First-principles data

Q: What does transition-state theory on HSE06-D3(BJ)//r2SCAN+rVV10 give for the reaction SiH3Cl(g) → SiH2Cl* + H* (dissociative adsorption) at the two atoms of one dimer (bare Ge and bare Ge) on unpassivated, adsorbate-free Si(001) surface, 2×1 (lateral cell area of 2.36 nm²) (remark: r2SCAN+rVV10 missed its lab check on barriers)?
A: The log10 k (s⁻¹) for barrier crossing from the adsorbed state, 800 °C is 9.2 and the log10 k (s⁻¹) for barrier crossing from the adsorbed state, 1000 °C is 9.6.

Task: estimate the transition-state theory on r2SCAN+rVV10 result for the reaction PH2* → PH* + H* (decomposition of an adsorbed fragment; the group's H moves to a surface Si atom that is two bonds from its site, and its P atom bonds to a surface Si atom that is two bonds from its site) at the two atoms of one dimer (Si-PH2 and Si-H) on otherwise clean Si(001)-2×1, strained by −3.0% in its plane (2.22 nm² cell) (remark: this method missed its lab check on barriers; a bare dimer is flat rather than buckled in some state).
Answer: common logarithm of the reaction rate constant over the barrier (s⁻¹) at T = 400 °C 6.8, common logarithm of the reaction rate constant over the barrier (s⁻¹) at T = 600 °C 8.2, common logarithm of the reaction rate constant over the barrier (s⁻¹) at T = 800 °C 9.0 and common logarithm of the reaction rate constant over the barrier (s⁻¹) at T = 1000 °C 9.6

Task: estimate the transition-state theory on ωB97M-V//r2SCAN+rVV10 result for the reaction O-GaMe2* + NH3 → O-GaMe(NH2)* + CH4 (co-reactant's ligand exchange; following O-H* + GaMe3 → O-GaMe2* + CH4; the grafted Ga is bonded to one O and one OH of the surface) on hydroxylated α-cristobalite SiO2(101) with 4.9 single silanols per nm² (lateral cell area of 1.63 nm²) (remark: r2SCAN+rVV10 missed its lab check on barriers).
Answer: log10 k (s⁻¹) for barrier crossing from the adsorbed state, 400 °C 0.9

Q: What does transition-state theory on rev-vdW-DF2//r2SCAN+rVV10 give for the etch step (*N)2(*NH)SiF + HF(g) + NH3(g) → (*N)2SiF2···*NH2 + NH3(g) (HF adding across the Si-N back bond (to *NH), with NH3 as the proton's relay) on β-Si3N4(0001) with a mixed termination of 6.0 NH and 6.0 F per nm² (1.50 nm² slab model) (remark: r2SCAN+rVV10 missed its lab check on barriers; the products lie above the transition state)?
A: The log₁₀ of the surface reaction rate constant k (s⁻¹) from the adsorbed state at 25 °C is -8.5, the log₁₀ of the surface reaction rate constant k (s⁻¹) from the adsorbed state at 250 °C is -0.2 and the log₁₀ of the surface reaction rate constant k (s⁻¹) from the adsorbed state at 600 °C is 4.3.

Q: What does transition-state theory on ωB97M-V//r2SCAN+rVV10 give for the ligand transfer F* + AlCl(CH3)2 → Cl* + AlF(CH3)2, which hands Cl to a top Ga atom (originally bonded to 3 F and 2 O) on F-terminated β-Ga2O3(010) (11.6 F/nm²) (A = 1.37 nm² per surface cell) (remark: r2SCAN+rVV10 missed its lab check on barriers; a higher saddle may lie on the way; a lower path may exist; the products lie above the transition state; the surface is metastable, as it has a lower form)?
A: The log10 k (k in s⁻¹) at 150 °C, starting from the adsorbed state is 8.9, the log10 k (k in s⁻¹) at 250 °C, starting from the adsorbed state is 9.7 and the log10 k (k in s⁻¹) at 350 °C, starting from the adsorbed state is 10.3.